Simulation summary

Cs2NaMg2H7 [I4/mmm, no. 139] | r²SCAN+rVV10 | distance to the next valence band 0.09 eV
NaSi2N3 [Cmc21] | r2SCAN meta-GGA | distance to the next valence band 0.21 eV
Tl3Zn2F7 [I4/mmm, no. 139] | r2SCAN meta-GGA | distance to the next valence band 0.10 eV
RbNbS6 [Cc, no. 9] | r²SCAN+rVV10 | distance to the next valence band 0.01 eV
SrCaMgBi2 [Cmc2_1, no. 36] | r²SCAN+rVV10 | distance to the next valence band 0.29 eV
CaAgRhF6 [P4_2nm, no. 102] | r2SCAN meta-GGA | distance to the next valence band 0.04 eV
SnGeF6 [C2/m, no. 12] | r2SCAN meta-GGA | distance to the next valence band 1.84 eV
ZnAl4O7 [C2/c, no. 15] | r2SCAN meta-GGA | distance to the next valence band 0.00 eV